DFT results

Task: estimate the r²SCAN result for a (010)-oriented film of ZrRuIn (about 12 Å thick ({001} on the underlying tetragonal axes)).
Answer: density of states within about 0.2 eV of the Fermi level 0.781 states/eV per atom